SrCr2O4 (space group Pnma, #62) by DFT-r2SCAN -> net magnetization 0.00 μB per atom
Ba9Cd4Sb8Te (space group Imm2) by r2SCAN+rVV10 -> net magnetization 0.00 μB per atom
BeB4S7 (space group C2, #5) by DFT-r2SCAN -> net magnetization 0.00 μB per atom
Sc6SbS4 (space group Cmcm) by DFT-r2SCAN -> net magnetization 0.00 μB per atom
Ba2Sr4Au3Bi3 (space group I4/mmm, #139) by r2SCAN+rVV10 -> net magnetization 0.00 μB per atom
KAg3Sn4Ge3Si3As12 (space group C2, #5) by r2SCAN+rVV10 -> net magnetization 0.00 μB per atom
dithallium oxide (space group P-3m1, #164) by rev-vdW-DF2 -> net magnetization 0.00 μB per atom
LiMgMn2GeAs (space group P4mm) by DFT-r2SCAN -> net magnetization 0.00 μB per atom